Calculated properties

amorphous InGaZnO₄ with a surface OH density of 6.9 nm⁻², band of the rock of SiH2 bonded to N and O (one mode per cell) at the reacting site before the step O-SiH2(NEt2)* + H2O → O-SiH2(OH)* + HNEt2 (earlier: SiH2(NEt2)2 binds at O-H and loses NEt2 as HNEt2), cell covering 1.2 square nanometres; PBEsol (remark: not checked against measurements; one small patch, and a learned potential made the glass; rough, from few k-points); integrated IR absorption intensity per cell, summed over both in-plane polarisations: 18 km/mol
rutile GeO2 (space group P42/mnm), Tc on Ge's site, in its lowest form at each charge; HSE06 (remark: not checked against measurements); V_rel (q = 0): 5.6 Å³
amorphous SiO2 with 4.1 OH per nm², loss peak (mostly the symmetric C-H stretch of CH3 bonded to N) in the infrared difference spectrum (after less before, reacting groups only, field normal to the surface, 20 cm-1 line width) of the step (O)2Hf(NEtMe)2* + H2O → (O)2Hf(NEtMe)(OH)* + HNEtMe (earlier: Hf(NEtMe)4 binds at O-H and loses NEtMe as HNEtMe, then the grafted group loses NEtMe as HNEtMe to another O-H), 1.5 nm² cell; r²SCAN+rVV10 (remark: such values missed their lab check in r2SCAN+rVV10; one small patch, and a learned potential made the glass; the product may have lower forms); band position (harmonic approximation): 2941 cm-1
monoclinic Ga₂O₃, pair made of a Ti-for-Ga substitution and a native O interstitial (Ti_Ga–Oᵢ), charge 0, spin 1/2, on the Ga site with 6 O at a mean 2.00 Å, about C1 symmetry, nucleus: Ti with 7 O at 1.92 to 2.22 Å, part of the defect, 1.93 Å from the atom with the most spin; PBEsol on HSE06 geometries (remark: not checked against measurements; this charge is never the stable one); e²qQ/h of ⁴⁷Ti: 26.2 MHz
the reaction CH3CH2I* → CH3CHI* + H* on Rh(111) precovered with 9.9 F per nm², 1.01 nm² cell; RPBE//rev-vdW-DF2 (remark: any barrier to entering the layer is left out); transition-state energy relative to the gas-phase reactant: 0.73 eV
zinc-blende GaAs (space group F-43m), Mn on Ga's site, charge 0, spin 2, about C3v symmetry; r²SCAN on HSE06 geometries; total net spin on arsenic atoms: -0.54 electrons; total net spin on gallium atoms: 0.11 electrons; total net spin on manganese atoms: 4.43 electrons
Sb₂Te₃, lattice Sb atom given an initial recoil energy, quintuple-layer tetradymite, 6 bonded Te, 140 atoms at 0 K with the r2SCAN+rVV10 lattice, PKA direction roughly 3° from [0001̄], 49° from pointing at a bonded neighbour, its line passing 2.3 Å from the Sb atom 4.0 Å ahead, a single 5.76 eV recoil event; r²SCAN molecular dynamics; ΔE_pot at 76.64 fs (relative to the pristine crystal): 3.06 eV; ΔE_pot at 114.14 fs (relative to the pristine crystal): 4.00 eV; ΔE_pot at 174.14 fs (relative to the pristine crystal): 3.98 eV; ΔE_pot at 256.64 fs (relative to the pristine crystal): 4.48 eV; ΔE_pot at 384.14 fs (relative to the pristine crystal): 3.93 eV; ΔE_pot at 579.14 fs (relative to the pristine crystal): 3.92 eV
VN (space group #187), Cr interstitial (Crᵢ); PBEsol on r²SCAN geometries (remark: not checked against measurements); E_sol(Cr) vs. bulk Cr: 8.79 eV
ordered GeSe₀.₂₅S₀.₇₅ (space group #2), C-for-S substitution (C_S), ordered compound, not a random alloy, Wyckoff site 2i, 3 × Ge at d_avg = 2.43 Å; r²SCAN+rVV10 with HSE06 band edges; zero-phonon line for electron capture in charge state -1: 1.16 eV; E_rel (e⁻ capture at q = -1): 0.23 eV; average phonon energy for electron capture in charge state -1: 27 meV; lower bound on the HR factor for electron capture at charge -1: 8.6; classical NMP barrier (e⁻ capture, initial charge state -1): 0.92 eV; emission linewidth at 300 K for electron capture by the -1 charge state: 0.27 eV
gaseous YCl2(NMe2)⁻, doublet, anion of: dichloro(dimethylamido)yttrium; ωB97X-D3(BJ); Hirshfeld charge on Y: 0.19 e; Hirshfeld atomic charge of each Cl: -0.40 e; Hirshfeld charge on the NMe2 ligand: -0.39 e; Hirshfeld N_α − N_β for the Y atom: 0.92; Hirshfeld spin on each Cl: 0.02; Hirshfeld spin on the dimethylamide ligand: 0.04
alpha-CaF₂, Rh-for-Ca substitution (Rh_Ca); G0W0 from r²SCAN + r²SCAN relaxation energies (remark: less sure for a partly filled d or f shell; an unsure finite-size correction; a charge may not be stable; the host's gap may be too narrow; not converged with the cell's size; not checked against measurements); (2-/3-) level relative to the valence band maximum: 10.08 eV
HfSiO₄ (space group #141), Cu-for-Hf substitution (Cu_Hf), charge -1, spin 1, about C2v symmetry, nucleus: O with 1 Si at 1.63 Å, 1 Cu at 2.00 Å and 1 Hf at 2.14 Å, 2.0 Å from the atom with the most spin, mean of 2 alike; HSE06; smallest-magnitude principal value of the ¹⁷O hyperfine tensor: -8.96 MHz; ¹⁷O principal hyperfine coupling constant (middle by magnitude): -9.35 MHz; largest-magnitude principal value of the ¹⁷O hyperfine tensor: -72.0 MHz; core correction A_1c to the ¹⁷O Fermi-contact hyperfine coupling: 16.9 MHz
rhombohedral perovskite LaAlO₃, pair made of a Mg-for-Al substitution and a H interstitial (Mg_Al–Hᵢ), ground-state configuration in each charge state; HSEsol (remark: rough, as the host's stress is far from linear; the supercell may bias an open shell's anisotropy; not checked against measurements); lowest principal value of the elastic dipole tensor for q = +1, E_F = E_VBM (positive = expansive): 6.3 eV; intermediate principal value of the force dipole tensor (elastic dipole, positive for dilation of the crystal) in the +1 charge state, E_F at the valence band top: 14.5 eV; P_1 in the +1 charge state for E_F = E_v (elastic dipole principal values ordered P_1 ≥ P_2 ≥ P_3, positive for dilatation of the crystal): 20.1 eV
ordered Mg₀.₇₅Cd₀.₂₅Te (space group #215), Ti-for-Cd substitution (Ti_Cd), ordered alloy; DD-RSH-CAM (remark: spin-orbit coupling matters here, and is left out; less sure for a partly filled d or f shell; this method missed its lab check); (+/0) level relative to the valence band maximum: 1.06 eV; (+/0) level's depth below the conduction band minimum: 2.30 eV
adsorbed SiHCl₃ on the Si-terminated tetragonal-phase WSi₂(112) slab with a preadsorbed N(CH₃)₂ coverage of 4.0 nm⁻², 1.24 nm² of surface per periodic cell; rev-vdW-DF2; Cl–Si bond length in the adsorbate: 2.05 angstrom; Si–H bond length in the adsorbate: 1.48 angstrom
the reaction Zr(C2H4)I3* → ZrI3* + C2H4* on Al-terminated D023-ZrAl3(110); harmonic transition-state theory on r²SCAN+rVV10//rev-vdW-DF2 (remark: the same calculation in rev-vdW-DF2 missed its lab check on barriers; no saddle was found on the path); log10 of the forward rate coefficient in s⁻¹ at 200 °C: 5.8; log10 of the forward rate coefficient in s⁻¹ at 300 °C: 7.3; log10 of the forward rate coefficient in s⁻¹ at 400 °C: 8.3; log10(k_rev/s⁻¹) at 300 °C, per site at unit coverages: 10.6